| Compound | Case | Theory | Remark | Ns↑ − Ns↓ in the atom's PAW sphere [electrons] | np↑ − np↓ within the atomic PAW sphere [electrons] | l = 2 spin population in the atom's PAW augmentation sphere [electrons] |
|---|---|---|---|---|---|---|
| amorphous InGaZnO4 of low density (5.53 g/cm³) | Ga atom (neighbours O at 1.83, 1.87 and 1.95 Å; nearest metal Ga at 2.76 Å; 1.83 Å from the defect) with the most spin in its sphere at an O vacancy (charge +1; the missing O was bonded to 3 In and 1 Ga; nearest metals Ga at 1.8 Å, In at 2.3 Å, In at 2.5 Å, In at 2.7 Å and Ga at 3.3 Å) | LAK on r2SCAN geometries | a learned potential made the glass; this form is never the stable one in HSE06 | 0.152 | 0.127 | -0.004 |